1. SiH adlayer on the Si-terminated Mo5Si3(110) surface, 1.01 nm² cell: RPBE//rev-vdW-DF2 (remark: not checked against measurements; at best metastable in rev-vdW-DF2) average formation energy per adsorbed species at 17.9 per square nanometre, relative to SiH4 and H2 in the gas phase 0.59 eV